Simulation summary

r2SCAN run on YCoGa (Pnma), (001) surface, ending in Y over Ga finished: surface energy = 1.67 J/m²
r2SCAN run on Zr3Fe (C2/m), (001)-oriented surface, top layer Zr, then Zr and Fe finished: surface energy = 1.71 J/m²
r2SCAN+rVV10 run on lead polonide (Fm-3m), (111)-oriented surface, top layer half a plane of Po, then Pb finished: surface energy = 0.55 J/m²
r2SCAN run on V5Ge3 (P63/mcm), (0001)-oriented surface, top layer half a plane of V, then V3Ge3 finished: surface energy = 1.70 J/m²
r2SCAN run on Ca2SnGe2 (P4/mbm), (100) surface, ending in Ca over Ge finished: surface energy = 0.75 J/m²
r2SCAN+rVV10 run on SrBiSe2F (P4/nmm), (111)-oriented surface, top layer half a plane of F, then Se finished: surface energy = 0.58 J/m²
r2SCAN run on cubic Laves phase CaNi2, (111)-oriented surface, top layer half a plane of Ni, then Ca finished: surface energy = 1.18 J/m²
r2SCAN run on TiAl3-type Pd3In, (101)-oriented surface, top layer half a plane of Pd, then Pd and In finished: surface energy = 1.59 J/m²
r2SCAN+U run on MgCrF6 (R-3), (10-11)-oriented surface, top layer half a plane of Mg, then F finished: surface energy = 0.56 J/m²
r2SCAN run on antiperovskite tetrairon nitride, (111)-oriented surface, top layer half a plane of N, then 4 Fe finished: surface energy = 2.11 J/m²
r2SCAN run on Ba2YCu5S6 (C2/m), (010)-oriented surface, top layer Ba2YCu5S6, then Ba2YCu5S6 finished: surface energy = 0.71 J/m²
r2SCAN run on BaCaCoN2 (C2/m), (100) surface, ending in N over Ba (remark: The ionisation energy lies outside the usual range, so it may be wrong) finished: surface energy = 0.62 J/m²
r2SCAN+rVV10 run on layered monoclinic germanium diselenide, (001)-oriented surface, top layer 3 Se, then 2 Se finished: surface energy = 0.11 J/m²
r2SCAN run on TbFe2Si2 (I4/mmm), (001)-oriented surface, top layer half a plane of Tb, then Si finished: surface energy = 2.11 J/m²
r2SCAN run on bixbyite dysprosium oxide, (201)-oriented surface, top layer O, then Dy, DyO2, 2 O and O finished: surface energy = 1.95 J/m²
r2SCAN run on Ag2AuSiS4 (I-42m), (001)-oriented surface, top layer half a plane of Ag, then 2 S finished: surface energy = 0.31 J/m²